Simulation summary

HSE06 run on HfPtZn2 in Fm-3m finished: energy of formation = -0.53 eV/atom
r2SCAN run on Ca-Ir-Sn compound CaIrSn in P4/nmm finished: energy of formation = -0.61 eV/atom
PET-OMat-S (machine-learned potential) run on Si₅C₂Ge₃ in Cm finished: energy of formation = 0.17 eV/atom
HSE06 run on AuCuIn₂S₄ (gold copper indium sulfide) in I4̄ finished: energy of formation = -0.49 eV/atom
HSE06 run on Ca3CoC4 in C2/m finished: energy of formation = -0.01 eV/atom
LDA run on Ga₅AlP₆ (gallium aluminum phosphide) in P3m1 finished: energy of formation = -0.45 eV/atom
HSE06 run on Hf₂TaNbC₄ (hafnium tantalum niobium carbide) in P2/m finished: energy of formation = -0.92 eV/atom
PET-OMat-S (machine-learned potential) run on Lu₃C (lutetium carbide) in Immm finished: energy of formation = -0.23 eV/atom
r2SCAN run on TaRu₄CN₄ in P3m1 finished: energy of formation = 0.31 eV/atom
HSE06 run on Sn₂Ge₄Se₂TeS₃ in Cm (remark: doubtful: it relaxed to a cell whose proportions differ from the given one's by over 8%) finished: energy of formation = -0.19 eV/atom
LDA run on Ca-Co-Pt compound Ca₈CoPt in Fm3̄m finished: energy of formation = -0.16 eV/atom
HSE06 run on Ti-Nb compound Ti₅Nb in Cmmm finished: energy of formation = 0.13 eV/atom